compound	symmetry	method	result
Sc4N2S3	Pnnm	DD-RSH-CAM	calculated VBM–CBM gap 2.4 eV
Ba2FeSbO6	P3m1	r2SCAN	ρ 6.59 g/cc; E_compound − E_competing phases 34 meV atom⁻¹; cohesive energy per atom 5.16 eV per atom
GdBrCl	P-3m1	r2SCAN+rVV10	magnetic moment 2.7 Bohr magnetons per atom
LiTlPo	Pnma	r2SCAN+rVV10	average volume per atom 29 Å³ per atom